Calculations on MnNiCuSi (No. 216) with r²SCAN yield a net magnetization of 0.99 Bohr magnetons per atom.
Calculations on CuTeSeBr (P21/c) with r2SCAN+rVV10 yield a net magnetization of 0.00 Bohr magnetons per atom.
Calculations on HfMoTe2S2 (No. 156) with r²SCAN yield a net magnetization of 0.00 Bohr magnetons per atom.
With GGA-PBE, we obtain for Pt3Al2 (Pnma) a net magnetization of 0.00 Bohr magnetons per atom.